DFT results

Calculations on CaLaF5 in I4_1md, tetragonal with HSE yield a theoretical band gap of 8.94 eV.

With r²SCAN, we obtain for Na6Hg5O8 in C2/m a density of 6.94 g/cm³, an energy above competing phases of 21 meV/atom and a cohesive energy of 2.67 eV/atom.

Calculations on NaScSe2 in R-3m, rhombohedral with HSEsol yield a volume of 22.4 Å³ per atom.

Calculations on MgIn2Se4 in I-4 with GW (G0W0 from r2SCAN) yield a theoretical band gap of 2.76 eV.

Calculations on Mn3V3O10 in P-1 with r2SCAN+U yield a theoretical band gap of 0.95 eV.

Calculations on PbMnTeO6 in P312, trigonal with GGA-PBE yield a theoretical least direct gap of 1.44 eV.

With r²SCAN, we obtain for LiThFeH5 in P-4m2, tetragonal a density of 6.37 g/cm³, an energy above competing phases of 55 meV/atom and a cohesive energy of 3.39 eV/atom.

With r²SCAN, we obtain for Eu3BN3 in P4/mmm, tetragonal a formation energy of -1.25 eV per atom.

Calculations on BaAgP in P63/mmc with r2SCAN+rVV10 yield a net magnetic moment of 0.00 μB per atom.

Calculations on BaLaCoO4 in P21 with r2SCAN+U yield a formation energy of -2.65 eV per atom.

Calculations on MgPdCuIn in F-43m with r²SCAN yield a density of 7.93 g/cm³, a cohesive energy of 3.43 eV/atom and a states at Fermi level of 0.29 per eV per atom.

With r2SCAN linear response, mean field, we obtain for cubic perovskite thallium manganese chloride in Pm-3m, cubic a mean-field Néel temperature by linear response of 227 K.

Calculations on cubic antiperovskite Ca3GeO in Pm-3m (no spin) with r²SCAN yield a density of 3.33 g/cm³ and a cohesive energy of 4.34 eV/atom.

With r²SCAN, we obtain for Na4GaS3 in I-4 a volume of 23.2 Å³ per atom.

With GGA-PBE, we obtain for Si3B4O12 in P1 a formation energy of -2.54 eV per atom.

Calculations on KBiF6 (potassium hexafluorobismuthate) in P312, trigonal with a learned potential, harmonic, on a structure that the potential relaxed and DFT didn't yield a lowest optical phonon at Γ (negative if imaginary) by a learned potential of 37 cm⁻¹, a highest phonon at Γ without the LO shift by a learned potential of 602 cm⁻¹, a lowest phonon among the waves that double the cell (negative if imaginary) by a learned potential of -4 cm⁻¹ and a top of the phonon spectrum by a learned potential of 631 cm⁻¹.

With r²SCAN, we obtain for SrCd2As2 in I4/mmm, tetragonal a theoretical least direct gap of 0.18 eV.

Calculations on ClF3 (chlorine trifluoride) in C2/m, monoclinic with r2SCAN+rVV10 yield a density of 2.74 g/cm³, an energy above competing phases of 5 meV/atom and a cohesive energy of 1.72 eV/atom. In the lab, ClF3 (solid, Pnma) shows a density of 2.53 g/cm³ (153 K).

With r²SCAN, we obtain for NaBa3CoVO8 in P3m1, trigonal a volume of 15.8 Å³ per atom.

With r2SCAN+U, we obtain for CeYb4O5 in I4/m, tetragonal (remark: the magnetic order is undecided) a net magnetic moment of 0.00 μB per atom.

With r²SCAN, we obtain for LiV2Cl6 in Pnnm, orthorhombic a lead of parallel spins over the best other order of 14.3 meV per magnetic atom.

With GGA-PBE, we obtain for Na2MgGe in Cmcm, orthorhombic a volume of 26.8 Å³ per atom.

With vdW-DF3-opt2, we obtain for MgSO3 (magnesium sulfite) in R-3, rhombohedral a density of 2.81 g/cm³ and an energy above competing phases of 121 meV/atom.

Calculations on YAg2Ge2 in I4/mmm, tetragonal with r²SCAN yield a density of 7.62 g/cm³, an energy above competing phases of 40 meV/atom, a cohesive energy of 3.92 eV/atom and a states at Fermi level of 0.20 per eV per atom.

With HSE, we obtain for Te4Se5 in P1, triclinic a theoretical least direct gap of 0.72 eV.

With r²SCAN, we obtain for Mg3VO4 in P2/c, monoclinic a density of 4.13 g/cm³, an energy above competing phases of 13 meV/atom and a cohesive energy of 5.43 eV/atom.

With r²SCAN, we obtain for PbFeO(BO3) in Pnma, orthorhombic a largest atomic moment of 3.64 μB, a magnetisation of 0.00 T and a lead of parallel spins over the best other order of -243 meV per magnetic atom.

Calculations on CrMoI6 in Fdd2, orthorhombic with GGA-PBE yield a largest atomic moment of 3.06 μB, a magnetisation of 0.23 T and a lead of parallel spins over the best other order of 10 meV per magnetic atom.

Calculations on LuMg3Pt3Sn2 in Amm2 with GGA-PBE yield a net magnetic moment of 0.00 μB per atom.

Calculations on Na3RuO3 in Cmcm, orthorhombic with r²SCAN yield a density of 3.59 g/cm³, an energy above competing phases of 90 meV/atom and a cohesive energy of 3.93 eV/atom.

Calculations on Na2MnTe2 in P3m1 with r²SCAN yield a volume of 29.9 Å³ per atom.

Calculations on AlReO4 in P2/c, monoclinic with r²SCAN yield a volume of 9.5 Å³ per atom.